clean ruthenium (0001) surface, reaction Ru(acac)2(CO)2 → Ru(acac)(CO)2* + acac* (Ru(acac)2(CO)2 = bis(acetylacetonato)dicarbonylruthenium) at a full inhibitor layer of acetic acid (bound by AcOH → C2H3O2* + ½ H2; 7.6 per nm²), surface cell area 1.57 nm², p = 10 Pa; transition-state theory on rev-vdW-DF2//r²SCAN+rVV10 (remark: not checked against measurements; a surface atom is drawn up, over an unknown barrier; from a constrained structure, not a true saddle; with estimated vibrations); log10 of the rate constant from the adsorbed state in s⁻¹ at 250 °C: -60.3
clean tungsten (110) surface, reaction HfCl4 → HfCl3* + Cl* at a full inhibitor layer of butylsilane (bound by SiH3(nBu) → SiC4H11* + ½ H2; 4.7 per nm²), less one molecule per cell,, simulation cell cross-section 1.48 nm²; r²SCAN+rVV10 (remark: not checked against measurements; from a constrained structure, not a true saddle; the reference layer relaxed to a lower form; the top may be a constrained point on the way into the layer); ΔE‡ relative to the separated reactants: -0.02 eV; ΔE‡ shift of the TS level by the inhibitor (inhibited − uninhibited, best site on each): 3.00 eV
OH-terminated amorphous HfO2 (6.7 OH nm⁻²), reaction [C4H9S]* + ZnEt2 → Et* + [C4H9S]ZnEt (ZnEt2 = diethylzinc) at a full inhibitor layer of butanethiol (bound by BuSH + OH* → C4H9S* + H2O; 3.3 per nm²), less one molecule per cell,, simulation cell cross-section 1.19 nm²; HSE06-D3(BJ)//r²SCAN+rVV10 (remark: not checked against measurements; one patch of a glass that a learned potential made); ΔE‡ relative to the separated reactants: 0.17 eV; activation barrier from the adsorbed state: 0.95 eV; energy of the adsorbed products relative to the separated reactants: 0.11 eV; ΔE, separated reactants → separated products: 2.04 eV
bare TiN(100), reaction [C4H3S]* + Mo(CO)6 → [C4H3S]Mo(CO)5* + CO at a full inhibitor layer of thiophene (bound by thiophene → C4H3S* + ½ H2; 3.9 per nm²), 1.78 nm² cell; r²SCAN+rVV10; transition-state Bader charge of the reacting S atom: 0.08 e; transition-state Bader charge of the reacting Mo atom: 1.43 e; transition-state Bader charge of the reacting C atom: 1.16 e
clean copper (100) surface, tetrakis(dimethylamido)hafnium adsorbed on a full inhibitor layer of aniline (bound by aniline → C6H6N* + ½ H2; 3.9 per nm²), less one molecule per cell,, simulation cell cross-section 1.01 nm²; r²SCAN+rVV10; minimum H(molecule)–Cu(surface) distance: 2.83 Å; precursor Hf height above the top non-hydrogen atom of the undisturbed layer: 1.1 Å; Q_Bader(adsorbate): 0.00 e
OH-terminated amorphous SiO2 (4.1 OH nm⁻²), reaction O-H* + Cu(dmap)2 → O-Cu(dmap)* + Hdmap (Cu(dmap)2 = bis(1-dimethylamino-2-propoxo)copper) at a full inhibitor layer of (dimethylamino)trimethylsilane (bound by SiMe3(NMe2) + H* → SiC3H9* + C2H7N; 2.8 per nm²), less one molecule per cell,, surface cell area 1.45 nm², p = 10 Pa; transition-state theory on ωB97M-V//r²SCAN+rVV10 (remark: not checked against measurements; an unconfirmed saddle; one patch of a glass that a learned potential made; the slab has a lower form; with estimated vibrations); Arrhenius activation energy Ea with the adsorbed state as initial state, T = 250 °C: 0.77 eV; log10 of the rate constant from the adsorbed state in s⁻¹ at 250 °C: 4.5; decadic logarithm of the reaction probability per incident molecule at 250 °C: -3.7